Simulation summary

Formula, Space group, System, Method, Remark, Result
monoclinic AgGaNiPd, #8, -, SevenNet-l3i5 (machine-learned potential), without LO-TO splitting, highest phonon wavenumber at q = 0 (without LO–TO splitting) 226 cm^-1
rhombohedral Ti4WC5, #166, under biaxial strain of -0.75% in the (0001) plane, GFN1-xTB (tight binding), -, atomic volume 9.4 A^3/atom
ZrSnS3Te, P3m1, -, PBE+D3(BJ), -, DOS within ~0.4 eV of EF 0.242 states/eV per atom
monoclinic Mn4Ca5O9, #8, -, PBE+U, -, lattice parameter a 17.11 angstrom; cell length b 3.325 angstrom; unit-cell edge length c 9.884 angstrom; β angle of the conventional unit cell 124.9 deg